IrNi4 in I4/m / DFT (PBEsol) / E_f 0.01 eV/atom
MnCo3Ga2 in Cmmm / WC (remark: doubtful: it includes the strain energy of another functional's geometry) / E_f -0.22 eV/atom